compound, symmetry, system, functional, remark, result
SnGe2Si3C2, Cm, -, TM, doubtful: it includes the strain energy of another functional's geometry, "E_mix (ref. Ge3Si3C2 and Sn3Si3C2, both Pmm2) 45.93 meV/atom"
GaInTe3, Cmc21, -, r2SCAN+D3(BJ), -, volume 32.2 Å³ per atom
Ag2V3SbS6, P31m, "P on the S site (3-fold site), 1-in-18 replacement", MACE-MPA-0 (machine-learned potential), -, substitution energy 0.94 eV
CuLaCaTe3(010) surface, P21/m, 4.3 Å slab, HSE03, -, electron affinity χ 3.15 eV
CoW(10-10) surface, P63/mmc, 12.4 Å slab, vdW-DF3-opt2, doubtful: it includes the strain energy of another functional's geometry, surface energy σ 3.47 J m-2
Mn2PtGe, P4/mmm, "In substituting for Ge, 1 in 8", optB88-vdW, -, density of states N(E) averaged over approximately E_F ± 0.4 eV 0.853 states/eV per atom; electron spin polarization in an energy window around E_F -37.85 %; net spin magnetic moment per cell 50.24 Bohr magnetons; maximum spin magnetic moment on a single atom 3.097 Bohr magnetons
HfZrAu2, P4mm, "neutral Hf-on-Zr antisite, 32-atom cell, from the pure elements", GGA-PBEsol, -, ΔE_f 0.03 eV
alpha-Sn, Fd-3m, "(311) surface, 7.9 Å film, hydrogen-capped", GGA-PBEsol, -, γ (relative to bulk and molecular H2) 0.571 J m-2
Mg5SrSe2S4, C2, -, PET-OMAD-S (machine-learned potential), -, formation energy from the elements -1.50 eV/atom
Ni2La2Ca, Cmmm, -, r2SCAN meta-GGA, -, lattice parameter along the a axis 4.192 angstrom; b-axis lattice constant 16.57 angstrom; lattice parameter c 3.842 angstrom; calculated density 5.416 g/cm^3; average distance from each atom to its closest neighbor 2.900 angstrom; shortest interatomic distance 2.683 angstrom
Pt3YAs, I4mm, -, MS-B86bl, doubtful: it includes the strain energy of another functional's geometry, formation energy from the elements -0.90 eV/atom
Zn6Se4TeS, C222, -, r2SCAN meta-GGA, -, S-wave velocity of the polycrystalline material 2.417 km s⁻¹; Debye characteristic temperature from elastic data 283.0 K
Co3ZrSi2, P6/mmm, "Sn on the Si site, 1-in-12 replacement", PET-OMAD-S (machine-learned potential), -, substitution energy 2.72 eV
Ca4IrO6, R-3c, "Sn substituting for Ir, 1 in 4", AK13, -, net spin magnetic moment per cell 3 Bohr magnetons; maximum spin magnetic moment on a single atom 0.718 Bohr magnetons
FeRuCrGe, R3m, "neutral antisite Fe on the Cr sublattice, supercell of 32 atoms", r2SCAN meta-GGA, "doubtful: the moment doesn't fit the electron count, so bands are partly filled on this k-mesh", net spin magnetic moment per cell 2.869 Bohr magnetons; maximum spin magnetic moment on a single atom 3.022 Bohr magnetons
GaIn2Mg3Ca3, -, "film with its surfaces parallel to the (10-10) planes, thickness t ≈ 14 Å (ordered-cell indices), Ba substitution at the outermost Ca sites", WC, -, work function 1.68 eV
Mn2W, P63/mmc, "Mg on the Mn site (site 1 of 2), 1-in-24 replacement", BLYP, -, density of states N(E) averaged over approximately E_F ± 0.4 eV 1.269 states/eV per atom
InGaP2, P3m1, -, PET-OMat-S (machine-learned potential), -, formation energy from the elements -0.29 eV/atom
Zn3Hg2Mg2S7, Cm, -, GGA-PBEsol, -, volume 21.8 Å³ per atom
Au2RhSc, P4/mmm, -, DFT-LDA, -, density of states N(E) averaged over approximately E_F ± 0.4 eV 0.187 states/eV per atom
Zn2Zr3Sc2, R3m, "Mg on the Zn site (next to 4 Sc, 3 Zn and 4 Zr), 1-in-8 replacement", GGA-PBEsol, -, substitution energy 0.76 eV
PbCo2La2Ge3Si2, C2, -, HSE06 hybrid DFT, -, "density of states N(E) averaged over approximately E_F ± 0.4 eV 0.281 states/eV per atom; E_mix (ref. LaCoGe2Si and LaCoPb2Si, both I4mm) 32.26 meV/atom"
WTiO4, Pmc21, -, GGA-PBEsol, -, formation energy from the elements -2.32 eV/atom
HgAg2I4(101) surface, I-42m, 22.6 Å slab, GAM, doubtful: it includes the strain energy of another functional's geometry, surface energy σ 0.09 J m-2
Sr2OPo, P4/nmm, "neutral missing Sr atom (10-fold site), supercell of 32 atoms", DD-RSH-CAM, -, calculated energy gap between occupied and unoccupied states 1.779 eV
Al2Ti6C, Fm-3m, -, rev-vdW-DF2, doubtful: it includes the strain energy of another functional's geometry, formation energy from the elements -0.43 eV/atom
Mo3N2, C2/c, -, GGA-PBEsol, -, density of states N(E) averaged over approximately E_F ± 0.4 eV 0.578 states/eV per atom
TiNb3C2P2, P3m1, "(11-20) surface, 8.1 Å film", r2SCAN meta-GGA, -, surface energy σ 2.61 J m-2
NiPt2HfSi4, Pm, "Ge on the Si site (next to 2 Ni), 1-in-16 replacement", r2SCAN meta-GGA, -, "lattice parameter along the a axis 5.434 angstrom; b-axis lattice constant 3.717 angstrom; lattice parameter c 5.945 angstrom; doped-site bond distance d_avg, averaged over the 2 nearest neighbours 2.285 angstrom; volume change per atom 0.455 %"
Ti13Si3, Pmm2, "neutral missing Si atom (site 1 of 3), 32-atom supercell, Si-rich conditions", SOGGA, doubtful: it includes the strain energy of another functional's geometry, ΔE_f 4.51 eV
Be2Hg5Te7, Cm, "neutral Hg vacancy (site 4 of 5), 42-atom cell", mBEEF, "doubtful: the moment doesn't fit the electron count, so bands are partly filled on this k-mesh", calculated energy gap between occupied and unoccupied states 0.000 eV
AuYSrSe3, -, "film with its surfaces parallel to the (010) planes, roughly 8 angstroms thick, using the ordered phase's crystallographic axes", HISS+SOC, -, calculated smallest direct gap 2.983 eV